DFT results

1. trigonal ordered Sn0.375Si0.125Ge0.5 [P3m1], -1.5% equibiaxial strain in (11-20), other strain components zero: DFT (PBE) strain energy 4.246 meV per atom, average in-plane stress (tensile positive) -1.664 GPa
2. TiOCl [Pmmn], +3% biaxial strain in the (001) plane, other dimensions held: rVV10 (remark: doubtful) strain energy 15.54 meV per atom
3. wurtzite MgTe [P6_3mc], +0.5% equibiaxial strain in (0001): PET-OMat-S (machine-learned potential) strain energy 0.332 meV per atom, average in-plane stress (tensile positive) 0.308 GPa
4. hexagonal ordered W0.5Mo0.5Se2 [P-6m2], +2.25% equibiaxial strain in (0001): PBE+D3(BJ) strain energy 13.08 meV per atom, average in-plane stress (tensile positive) 4.724 GPa
5. vacancy-ordered double perovskite SnCs2Cl6 [Fm-3m], +1.5% equibiaxial strain in (001), other strain components zero: PET-MAD-S 1.6 (machine-learned potential) strain energy 1.038 meV per atom, average in-plane stress (tensile positive) 0.343 GPa
6. monoclinic GaFeCs2S4 [C2], +3% equibiaxial strain in (001): SevenNet-l3i5 (machine-learned potential) strain energy 3.658 meV per atom, average in-plane stress (tensile positive) 0.555 GPa
7. tetragonal LiH2N, shear strain of +2.25% between the [001] and [110] directions: PET-OMAD-S (machine-learned potential) strain energy 0.141 meV per atom, shearing stress (τ) 0.298 GPa
8. monoclinic ordered CdS0.5Te0.5 [Cm], +3% equibiaxial strain in (010), other strain components zero: DFT (r2SCAN) (remark: doubtful) strain energy 15.99 meV per atom